Computed values

At the r²SCAN with spin–orbit coupling level, C₃H₅LiO₂ [P2₁/c, #14] shows a valence-band spin-splitting energy of 0.00 meV, a VB spin-splitting coefficient α of 0.00 eV Å, a CB spin splitting of 0.00 meV and a conduction band spin splitting parameter α_c of 0.00 eV Å.

According to r²SCAN+rVV10, BiZnFr [P-6m2, #187] has an average partial charge on francium by Bader partitioning of 0.70 e, an average partial charge on zinc by Bader partitioning of 0.12 e and an average partial charge on bismuth by Bader partitioning of -0.82 e.